Crystal; Case; Functional; Remark; Nearest-neighbour Sb–Ru distance, charge state -1 [Å]; Sb dopant offset from the lattice site at q = -1 [Å]
FeSi-type RuSi; substitutional Sb on the Si site; HSE06; this charge state isn't settled; 2.50; 0.03